DFT-r2SCAN gives a Zn atom (bonded to 4 O; 3.54 Å from the defect) at interstitial H (charge +1; as a hydroxyl; nearest metals Ga at 2.3 Å, Zn at 2.6 Å, Zn at 2.8 Å, Ga at 3.3 Å and In at 3.5 Å) in InGaZnO4 in a low-density amorphous state at 5.24 g/cm³ (remark: such values missed their lab check; a learned potential made the glass) a C_Q(⁶⁷Zn) of -17.1 MHz and a quadrupolar asymmetry parameter ηQ of 0.22.
HSE06-D3(BJ)//r2SCAN+rVV10 predicts that the etch step (*O)2SnF2 + HF(g) + H2O(g) → (*O)SnF3···*OH + H2O(g) (HF adding across the Sn-O back bond, with H2O as the proton's relay; once the site has reacted with 1 HF; Sn in place of the reacting Si atom; the site also has a dative bond to *OH) on SiO2(101) surface in the α-cristobalite phase with a silanol number of 4.9 OH/nm² (single silanols) (1.63 nm² cell) (remark: not checked against measurements) has a net energy change from isolated reactants to isolated products of -0.70 eV.